Calculated properties

- rhombohedral Ti5Al2C2N (space group R-3m, rhombohedral), Nb_Ti (next to 3 C), 1 out of 20: r2SCAN meta-GGA ΔE_sub 0.37 eV
- tetragonal CdBi2 (space group I4122, tetragonal), Ga_Cd, 1 out of 8: r2SCAN meta-GGA ΔE_sub 0.25 eV
- rutile tin dioxide, Zn_Sn, 1 out of 8: DFT (PBEsol) (remark: doubtful) ΔE_sub 4.92 eV
- orthorhombic In5GaAs4Sb2 (space group Pmm2, orthorhombic), Al_In (site 1 of 5), 1 out of 10: HSE06 hybrid DFT ΔE_sub -0.40 eV
- hexagonal lanthanum oxide (space group P-3m1, trigonal), Se_O (4-fold site), 1 out of 27: r2SCAN meta-GGA (remark: doubtful) ΔE_sub 4.83 eV
- CdHgTe2 (space group P3m1), S substituting for Te (site 4 of 6), 1 in 24: r2SCAN meta-GGA ΔE_sub 0.16 eV
- tetragonal LaCoAl6 (space group P4/mmm, tetragonal), Ge_Al (5-fold site), 1 out of 24: PET-OMAD-S (machine-learned potential) ΔE_sub -0.93 eV
- monoclinic Ta6MoC7 (space group C2/m, monoclinic), Sc_Ta (site 1 of 3), 1 out of 18: TM (remark: doubtful: it includes the strain energy of another functional's geometry) ΔE_sub -0.75 eV
- KClF6 (space group R-3), Br substituting for Cl, 1 in 4: HSE06 hybrid DFT (remark: doubtful: it includes the strain energy of another functional's geometry) ΔE_sub -2.87 eV
- trigonal Mg6Pd2Zn (space group P-3m1, trigonal), Sn_Mg (next to 3 Mg, 3 Pd and 1 Zn), 1 out of 24: MACE-MPA-0 (machine-learned potential) ΔE_sub -0.06 eV
- orthorhombic calcium thiosilicate (space group Fddd, orthorhombic), Y_Ca, 1 out of 8: MACE-MPA-0 (machine-learned potential) ΔE_sub 0.30 eV
- monoclinic Fe3Co3PdNi9 (space group Pm, monoclinic), Ag_Co (next to 1 Co, 2 Fe, 7 Ni and 2 Pd), 1 out of 6: r2SCAN+rVV10 (remark: doubtful: it includes the strain energy of another functional's geometry) ΔE_sub 0.96 eV
- V3GaC (space group Cmcm), Si substituting for C, 1 in 6: HSE06 hybrid DFT ΔE_sub 3.18 eV
- Ca2Rh (space group Fm-3m), Pt substituting for Rh, 1 in 16: SevenNet-l3i5 (machine-learned potential) ΔE_sub -1.55 eV
- K2Hg2SO3Cl4 (space group P21/m), In substituting for Hg (next to 2 Cl), 1 in 4: TM (remark: doubtful: it includes the strain energy of another functional's geometry) ΔE_sub -0.40 eV
- tetragonal Ir3Si (space group I4/mcm, tetragonal), In_Ir (13-fold site), 1 out of 24: OFR2 (remark: doubtful: it includes the strain energy of another functional's geometry) ΔE_sub 1.12 eV
- Sr2MgAu4Ge3 (space group C222), Sn substituting for Ge (4-fold site), 1 in 9: MACE-MPA-0 (machine-learned potential) ΔE_sub -0.31 eV
- trigonal ZrTa2SiC4 (space group P3m1, trigonal), Y_Zr, 1 out of 4: DFT (PBEsol) ΔE_sub 0.72 eV
- hexagonal Zr5Pb3Se (space group P63/mcm, hexagonal), P_Se, 1 out of 4: r2SCAN meta-GGA ΔE_sub -0.34 eV
- Heusler ScCu2Ga (space group Fm-3m), Lu substituting for Sc, 1 in 8: r2SCAN meta-GGA ΔE_sub 0.22 eV
- hexagonal BaNi2Al9 (space group P6/mmm, hexagonal), Fe_Al (2-fold site), 1 out of 18: DFT (PBEsol) ΔE_sub 0.68 eV
- orthorhombic Si2GeSn (space group Pmm2, orthorhombic), Bi_Sn (next to 2 Ge and 2 Sn), 1 out of 8: optPBE-vdW (remark: doubtful: it includes the strain energy of another functional's geometry) ΔE_sub 0.82 eV
- tetragonal Cu2MoSe4 (space group I-42m, tetragonal), vanadium-for-Mo substitution, 1 out of 5: HSE06 hybrid DFT (remark: doubtful: it includes the strain energy of another functional's geometry) ΔE_sub -0.27 eV
- triclinic BaCoP2O7 (space group P-1, triclinic), Ge_P (site 1 of 2), 1 out of 12: r2SCAN meta-GGA (remark: doubtful) ΔE_sub 3.75 eV